We ran DFT (PBEsol) on Fe6AlGaB [P-6] and found that its ΔE_mix vs. P-62m Fe6Al2B and P-62m Fe6Ga2B is 0.759 meV atom⁻¹.